First-principles data

CoSi2 [No. 225], germanium atoms randomly occupying silicon lattice sites, 2.9 defects per 100 lattice sites, i.e. 4% of the Si sublattice | GGA-PBEsol | d_min(Ge–Ge): 2.70 Å | closest Ge···Co contact: 2.33 Å | closest Ge···Si contact: 2.66 Å | d_min(Co–Co): 3.68 Å | closest Co···Si contact: 2.26 Å | d_min(Si–Si): 2.61 Å
TiSi2 [No. 70], germanium atoms randomly occupying silicon lattice sites, 11.9 defects per 100 lattice sites, i.e. 18% of the Si sublattice | GGA-PBEsol | d_min(Ge–Ge): 2.58 Å | closest Ge···Ti contact: 2.54 Å | closest Ge···Si contact: 2.53 Å | d_min(Ti–Ti): 3.15 Å | closest Ti···Si contact: 2.52 Å | d_min(Si–Si): 2.47 Å